## chalcopyrite CuAlSe2, temperature: 300, grain: 1
DFT-r2SCAN results
κL along c at 300 K (r2SCAN-BTE): 6.13 W/(m·K)